crystal, symmetry, case, method, remark, result, experiment
RuCrO4, Cmmm, "(100)-oriented surface, 12.6-Å-thick slab", optB86b-vdW, doubtful, work function φ 5.7 eV, -
rutile PbO2, -, "O-site S (S(O)), 1 out of 16", HSE12, -, theoretical largest spacing between adjacent energy levels near the Fermi level 0.484 eV; theoretical highest occupied to lowest unoccupied eigenvalue gap 0.484 eV, "undoped PbO2 (β, P42/mnm): optical gap = 1.7 eV"
Ca2MnI6, -, nanosheet, DFT (PBEsol), -, ionization potential (IP) 5.9 eV, -
anti-ThCr2Si2-type La2BiO2, -, "O-site B (B(O)), 1 out of 10", r2SCAN meta-GGA, -, substitution energy E_sub 8.4 eV, -
TaNbW2C3, R3m, "neutral W vacancy (3-fold site), 28-atom cell", HSE06 hybrid DFT, -, N(E) within ~0.4 eV of E_F 0.293 states/eV per atom, -
SrPb2Br6, C2/m, -, r2SCAN+rVV10, -, mean atomic volume 36 Å3/atom, -
Tl2HgGeTe4, I-42m, "(100)-oriented surface, 4.2-Å-thick slab", N12, doubtful: it includes the strain energy of another functional's geometry, γ_surf 0.1 J/m², -
ScPoBr, Pmmn, -, rVV10, -, lowest optical phonon frequency at Γ (imaginary shown as negative) 40.15 1/cm, -
Sc2RuCo, Fm-3m, -, DFT-LDA, -, N(E) within ~0.4 eV of E_F 0.863 states/eV per atom, -
WTiO4, P2_1, "neutral missing O atom (v(O)) (site 4 of 4), supercell of 24 atoms", r2SCAN+rVV10, -, theoretical highest occupied to lowest unoccupied eigenvalue gap 0.155 eV, -
Ba3Ti2SnO9, P-3m1, "neutral missing Ti atom (v(Ti)), supercell of 30 atoms", HSE06 hybrid DFT, -, theoretical largest spacing between adjacent energy levels near the Fermi level 1.748 eV; theoretical highest occupied to lowest unoccupied eigenvalue gap 0.000 eV; net spin magnetisation per cell 4 μ_B; maximum atom-resolved spin moment 0.689 μ_B, -
lithium niobite (LiNbO2), -, -, HISS, -, theoretical largest spacing between adjacent energy levels near the Fermi level 2.744 eV; theoretical highest occupied to lowest unoccupied eigenvalue gap 2.744 eV, -